Simulation summary

With PBEsol, we obtain for Zr3ZnP [Cmcm] a bulk elastic modulus of 116 GPa. Calculations on ordered Mg0.5Zn0.5Se0.5Te0.5 [R3m] with AM05 yield a Debye temperature from elastic constants of 212.8 K. With r2SCAN, we obtain for Ba3ZrTi2O9 [Amm2] (at 3 GPa) a lattice parameter a of 4.066 Å, a lattice constant b of 5.709 Å, a c lattice constant of 17.12 Å, a crystal density of 6.207 g/cc, a mean NN distance of 2.148 Å and a minimum first-shell distance around Zr of 2.033 Å. Calculations on Ir4AgCu [Amm2] (+2.4% uniaxial strain along [010], other dimensions held) with HISS+SOC yield a near-Fermi-level density of states (DOS, window half-width ≈ 0.2 eV) of 0.593 states/eV per atom.